Simulation summary

The reaction [C4H9S]* + W(CO)6 → [C4H9S]W(CO)5* + CO at a full inhibitor layer of butanethiol (bound by BuSH → C4H9S* + ½ H2; 5.6 per nm²), less one molecule per cell, on TiN (100), bare (1.78 nm² cell, gas at 10 Pa) was studied in transition-state theory on optB88-vdW//r2SCAN+rVV10 (remark: not checked against measurements; a higher saddle may lie on the way; an unconfirmed saddle; the reference layer relaxed to a lower form; with estimated vibrations), where its log10 of the reaction probability per collision (250 °C) equals -29.6.

The reaction GaCl3 → GaCl2* + Cl* at a full inhibitor layer of (dimethylamino)trimethylsilane (bound by SiMe3(NMe2) → SiC5H14N* + ½ H2; 2.0 per nm²), less one molecule per cell, on clean Mo(110) (1.54 nm² cell, gas at 10 Pa) was studied in transition-state theory on r2SCAN+rVV10 (remark: not checked against measurements; an upper limit; with estimated vibrations), where its log10 of the reaction probability per collision (250 °C) equals 0.0.